DFT results

r2SCAN meta-GGA gives Nb substituting for Ti (12-fold site) in Ti4Ga2AlGe5 (C2) (1 in 16) a substitution energy of 0.18 eV.
r2SCAN meta-GGA gives Co3SiGe2 (P-3m1) an energy of formation of -0.04 eV per atom.
HSE06 hybrid DFT gives a (110)-oriented slab of TiRh8 (around 11 Å thick, {100} surface in the parent cubic setting) a computed band gap of 0.00 eV.
DFT (PBEsol) predicts that the (100) facet of orthorhombic Y3GeC (Cmcm) (film thickness 3.7 Å) (remark: doubtful: the cells may differ in a second way, such as a distortion that only some of them made, so their differences needn't come from the stated change) has a work function of 2.59 eV.
HSE06 hybrid DFT predicts that the (100) facet of orthorhombic CsCNSe (Pnma) (film thickness 12.1 Å) has a computed band gap of 4.69 eV.
r2SCAN meta-GGA gives the (010) facet of orthorhombic Mn6Co5Ge (Cmmm) (film thickness 6.0 Å) a density of states within about 0.2 eV of the Fermi level of 0.621 states/eV per atom, a spin polarisation near the Fermi level of -38.22 % and a largest spin moment on one atom of 3.801 μB.
MVS predicts that the (11-20) facet of hexagonal Ti2PtAgAl2 (P-6m2) (film thickness 4.4 Å) has a work function of 4.51 eV.
r2SCAN meta-GGA gives Te substituting for Ag in delafossite AgAlO2 (R-3m) (14.3% Te) a lattice constant a of 2.883 Å, a lattice constant c of 18.65 Å, a mean distance from the doped site to its 2 nearest neighbours of 2.163 Å and a change in volume per atom of 1.757 %.